formula & symmetry & case & method & remark & result \\
\hline
CaCu$_2$Al & P6$_3$/mmc, hexagonal & (0001)-oriented surface, slab: large & r2SCAN & - & r²SCAN adsorption energy of Cl -3.22 eV \\
Zr$_2$InN & R-3m, rhombohedral & - & HSE06 & - & calculated band gap 0.00 eV \\
ZnGaON & Pca2$_1$, orthorhombic & - & r2SCAN & - & incompressibility 170 GPa \\
C49 hafnium disilicide & Cmcm, orthorhombic & P at an interstitial site & r2SCAN & with one Si atom pushed out of its site & ΔV$_{rel}$(P_i) 14.6 Å^3 \\
TaV$_2$C & Cmcm, orthorhombic & dilute Se impurity & r2SCAN & - & C-site substitutional solution enthalpy of Se -0.14 eV; E$_{sol}$(Se_C) at the solubility limit 1.91 eV; misfit volume of substitutional selenium on the carbon sublattice 12.1 Å^3 \\
Fe6Ga & C2/m & neutral Fe vacancy, Fe-rich & r2SCAN & - & formation energy 1.69 eV \\
Mg$_2$Cu$_3$Si & P6$_3$/mmc, hexagonal & - & r2SCAN & - & incompressibility 110 GPa \\
Lu$_2$CoAl$_4$Si$_2$ & I4/mmm, tetragonal & - & r2SCAN & - & mass density 6.18 g/cm^3; E$_{hull}$ (compound itself excluded from the hull) -28 meV/atom; cohesive energy per atom 4.72 eV atom⁻¹; density of states at the Fermi level 0.21 per eV per atom \\